formula & system & functional & remark & core-level Hf 4f7/2 binding energy (from the vacuum level of the adsorbate-free surface, calibrated to one measured line) [eV] \\
\hline
β-Si$_3$N$_4$ (0001) with surface densities of 6.0 nm⁻² for NH$_2$ and 6.0 nm⁻² for NH & Hf atom (in C9H17HfN2; bonded to 2 N and 5 C, and to N of the surface) of the adsorbed product of the step N-H* + HfCp(NMe2)3 → N-Hf(C5H5)(NMe2)2* + HNMe2, coverage 0.67 × 10¹⁴ cm⁻² & HSE06 ΔSCF on r2SCAN+rVV10 geometries & its lab check passed, but had no case like this; its calibration, in a metal, may not carry over; the product may have lower forms; less sure for a transition metal in a compound & 19.72 \\